Computed values

Within a mean-field microkinetic model on rev-vdW-DF2 (worse than guessing on published processes), Pt deposition on an Pt(111) substrate by thermal ALD with sequential exposures to Pt(CH3)2(CO)2 and then CH3CH2OH (doses: 10 Pa for 2 s then 100 Pa for 10 s, with 5 s purges) (remark: this model missed its lab check; the model has no sink for the precursor's carbon, so any that stays limits growth; by-products leave only because the model's crowding weakens their binding; unlimited, CVD-like growth from an endless supply of gas, with solid C favoured) is found to have a net number of Pt atoms deposited per unit area per cycle at 200 °C of 35 atoms/nm², a net number of Pt atoms deposited per unit area per cycle at 300 °C of 2500 atoms/nm² and a net number of Pt atoms deposited per unit area per cycle at 400 °C of 25000 atoms/nm².